B3LYP-D4/C-PCM with no outer waters gives aqueous-phase [WO2(C9H6NO)(OH)(H2O)] (distorted octahedral, singlet, ligand bound by 1 phenolic O and 1 ring N; ligand, in any protonation state: 8-hydroxyquinolinate) a bond length from W to the ligand's phenolic O of 2.001 Å, a W–N(ring) distance of 2.329 Å, a shortest bond length from W to oxo of 1.734 Å, a longest bond length from W to oxo of 1.746 Å, a tungsten–hydroxide bond length of 1.923 Å and a W–OH2 bond length of 2.382 Å. B3LYP-D4/C-PCM with no outer waters gives [WO3(C6H4O2)(H2O)]2- (solvent: water) (distorted octahedral, singlet, ligand bound by 2 phenolic O; ligand, in any protonation state: catecholate) a bond length from W to the ligand's phenolic O of 2.117 Å, a shortest bond length from W to oxo of 1.773 Å, a longest bond length from W to oxo of 1.787 Å and a W–OH2 bond length of 2.569 Å.